We ran ωB97M-V//PBE0-D3(BJ) on the gas-phase reaction AsMe2(SMe) → AsMe2 + SMe (remark: not checked against measurements) and found that its DH_298 (bond dissociation enthalpy) is 250.8 kJ/mol, its ΔG (298 K, 1 bar) is 204 kJ/mol, its ΔG (500 K, 1 bar) is 172 kJ/mol and its ΔG (700 K, 1 bar) is 140 kJ/mol.
We ran ωB97M(2)//PBE0-D3(BJ) on the gas-phase reaction MoBr5 → MoBr4 + Br and found that its DH_298 (bond dissociation enthalpy) is 132.4 kJ/mol.
We ran PBE0-D3(BJ) on the gas-phase reaction Cu(dmap)2 → Cu(dmap) + dmap (dmap: 1-dimethylamino-2-propoxo) (remark: not checked against measurements) and found that its DH_298 (bond dissociation enthalpy) is 349.0 kJ/mol and its entropy of reaction, ΔS_rxn (T = 298 K, P = 1 bar) is 225 J/(mol K).
When the gas-phase reaction WCl(OH)5 → W(OH)5 + Cl is calculated with ωB97M(2)//PBE0-D3(BJ), the DH_298 (bond dissociation enthalpy) is 278.5 kJ/mol.
We ran ωB97M(2)//PBE0-D3(BJ) on the gas-phase reaction Rh(EtCp)(chd) → Rh(chd) + EtCp (chd: 1,3-cyclohexadiene) (remark: not checked against measurements; far from the other functionals; a structure keeps a stray imaginary mode) and found that its DH_298 (bond dissociation enthalpy) is 489.3 kJ/mol.
When the gas-phase reaction Sc(NEtMe)3 → Sc(NEtMe)2 + NEtMe is calculated with CCSD(T)//PBE0-D3(BJ) (remark: not checked against measurements), the DH_298 (bond dissociation enthalpy) is 380.5 kJ/mol.
When the gas-phase reaction ZrH → Zr + H is calculated with ωB97M-V//PBE0-D3(BJ) (remark: not checked against measurements; spin-orbit coupling is treated only roughly; a ground state's spin is unsure), the DH_298 (bond dissociation enthalpy) is 247.8 kJ/mol, the ΔG (298 K, 1 bar) is 224 kJ/mol, the ΔG (500 K, 1 bar) is 207 kJ/mol and the ΔG (700 K, 1 bar) is 189 kJ/mol.
When the gas-phase reaction GaMe2(Me-amd) → GaMe(Me-amd) + Me (Me-amd: N,N'-dimethylacetamidinato) is calculated with PBE0-D3(BJ) (remark: not checked against measurements), the DH_298 (bond dissociation enthalpy) is 315.5 kJ/mol and the entropy of reaction, ΔS_rxn (T = 298 K, P = 1 bar) is 162 J/(mol K).
We ran CCSD(T)//PBE0-D3(BJ) on the gas-phase reaction ZnMe2(C2H4) → ZnMe2 + C2H4 (remark: not checked against measurements; a ligand is only loosely held) and found that its DH_298 (bond dissociation enthalpy) is 8.7 kJ/mol.
When the gas-phase reaction ZnCl(hfac) → ZnCl + hfac (hfac: hexafluoroacetylacetonato) is calculated with r2SCAN-D4//PBE0-D3(BJ) (remark: not checked against measurements), the DH_298 (bond dissociation enthalpy) is 407.7 kJ/mol.
We ran ωB97M(2)//PBE0-D3(BJ) on the gas-phase reaction BMe(OH)2 → B(OH)2 + Me (remark: not checked against measurements) and found that its DH_298 (bond dissociation enthalpy) is 445.0 kJ/mol.
When the gas-phase reaction WCl5(OEt) → WCl5 + OEt is calculated with CCSD(T)//PBE0-D3(BJ) (remark: not checked against measurements; spin-orbit coupling is treated only roughly), the DH_298 (bond dissociation enthalpy) is 282.3 kJ/mol.
We ran ωB97M(2)//PBE0-D3(BJ) on the gas-phase reaction AlEt3(CO) → AlEt3 + CO (remark: this method missed its lab check) and found that its DH_298 (bond dissociation enthalpy) is 30.2 kJ/mol.
When the gas-phase reaction Pb(NH2)4 → Pb(NH2)3 + NH2 is calculated with CCSD(T)//PBE0-D3(BJ) (remark: not checked against measurements), the DH_298 (bond dissociation enthalpy) is 204.1 kJ/mol.
When the gas-phase reaction TeHEt → TeH + Et is calculated with r2SCAN-D4//PBE0-D3(BJ) (remark: spin-orbit coupling is treated only roughly), the DH_298 (bond dissociation enthalpy) is 191.9 kJ/mol.
We ran ωB97M(2)//PBE0-D3(BJ) on the gas-phase reaction TiCpEt3 → TiCpEt2 + Et and found that its DH_298 (bond dissociation enthalpy) is 217.5 kJ/mol.
We ran ωB97M(2)//PBE0-D3(BJ) on the gas-phase reaction SnMeF3 → SnF3 + Me and found that its DH_298 (bond dissociation enthalpy) is 304.8 kJ/mol.
When the gas-phase reaction RuO → Ru + O is calculated with PBE0-D3(BJ) (remark: not checked against measurements; spin-orbit coupling is treated only roughly), the DH_298 (bond dissociation enthalpy) is 449.6 kJ/mol and the entropy of reaction, ΔS_rxn (T = 298 K, P = 1 bar) is 110 J/(mol K).
When the gas-phase reaction InH2(OH) → InH2 + OH is calculated with r2SCAN-D4//PBE0-D3(BJ) (remark: not checked against measurements), the DH_298 (bond dissociation enthalpy) is 375.6 kJ/mol.
We ran r2SCAN-D4//PBE0-D3(BJ) on the gas-phase reaction AsH2(NHtBu) → AsH2 + NHtBu (remark: not checked against measurements) and found that its DH_298 (bond dissociation enthalpy) is 225.6 kJ/mol.
We ran PBE0-D3(BJ) on the gas-phase reaction ZnMe(OH) → Zn(OH) + Me (remark: the same calculation in ωB97M-V missed its lab check) and found that its DH_298 (bond dissociation enthalpy) is 307.0 kJ/mol and its entropy of reaction, ΔS_rxn (T = 298 K, P = 1 bar) is 138 J/(mol K).
We ran PBE0-D3(BJ) on the gas-phase reaction SnMe3(NHiPr) → SnMe3 + NHiPr (remark: not checked against measurements) and found that its DH_298 (bond dissociation enthalpy) is 283.5 kJ/mol and its entropy of reaction, ΔS_rxn (T = 298 K, P = 1 bar) is 185 J/(mol K).
We ran PBE0-D3(BJ) on the gas-phase reaction NiF2 → NiF + F and found that its DH_298 (bond dissociation enthalpy) is 485.4 kJ/mol and its entropy of reaction, ΔS_rxn (T = 298 K, P = 1 bar) is 128 J/(mol K).
When the gas-phase reaction CoCl2(NH3) → CoCl2 + NH3 is calculated with r2SCAN-D4//PBE0-D3(BJ) (remark: this method missed its lab check), the DH_298 (bond dissociation enthalpy) is 104.1 kJ/mol.
We ran CCSD(T)//PBE0-D3(BJ) on the gas-phase reaction PbCl4 → PbCl3 + Cl and found that its DH_298 (bond dissociation enthalpy) is 246.9 kJ/mol.
We ran CCSD(T)//PBE0-D3(BJ) on the gas-phase reaction Ge(iPrCp)2 → Ge(iPrCp) + iPrCp (remark: not checked against measurements) and found that its DH_298 (bond dissociation enthalpy) is 271.7 kJ/mol.
When the gas-phase reaction CuCl2 → CuCl + Cl is calculated with r2SCAN-D4//PBE0-D3(BJ), the DH_298 (bond dissociation enthalpy) is 309.2 kJ/mol.
When the gas-phase reaction Fe(Me-amd)3 → Fe(Me-amd)2 + Me-amd (Me-amd: N,N'-dimethylacetamidinato) is calculated with PBE0-D3(BJ) (remark: not checked against measurements; a ground state's spin is unsure), the DH_298 (bond dissociation enthalpy) is 176.7 kJ/mol and the entropy of reaction, ΔS_rxn (T = 298 K, P = 1 bar) is 180 J/(mol K).
When the gas-phase reaction B(OEt)3 → B(OEt)2 + OEt is calculated with ωB97M(2)//PBE0-D3(BJ) (remark: not checked against measurements), the DH_298 (bond dissociation enthalpy) is 565.3 kJ/mol.
We ran r2SCAN-D4//PBE0-D3(BJ) on the gas-phase reaction GaF3(py) → GaF3 + pyridine (py: pyridine) (remark: this method missed its lab check) and found that its DH_298 (bond dissociation enthalpy) is 170.6 kJ/mol.
When the gas-phase reaction TaEt3 → TaEt2 + Et is calculated with PBE0-D3(BJ) (remark: a ground state's spin is unsure), the DH_298 (bond dissociation enthalpy) is 271.9 kJ/mol and the entropy of reaction, ΔS_rxn (T = 298 K, P = 1 bar) is 181 J/(mol K).
We ran PBE0-D3(BJ) on the gas-phase reaction TaCl4(NMe2) → TaCl4 + NMe2 (remark: not checked against measurements) and found that its DH_298 (bond dissociation enthalpy) is 296.9 kJ/mol and its entropy of reaction, ΔS_rxn (T = 298 K, P = 1 bar) is 184 J/(mol K).